Within DFT-r2SCAN, Mo2FeTe4 [P-1, No. 2] is found to have a calculated energy band gap of 0.16 eV.

Within PET-OMat-S (machine-learned potential), K2PbHfSe4 [P2/m, No. 10] (remark: without LO-TO splitting) is found to have a highest Γ-point phonon frequency of 175 cm^-1.

Within vdW-DF-cx, Ca2GeO4 (dicalcium germanate) [I4/mmm, No. 139] (external pressure of 16 GPa) is found to have an electron effective mass m* of 0.49 m_e.

Within OFR2, hexagonal uranous-uranic oxide (P-62m symmetry prior to optimization) (remark: doubtful: it includes the strain energy of another functional's geometry) is found to have a total energy with respect to the Cmmm structure of -5.10 meV/atom.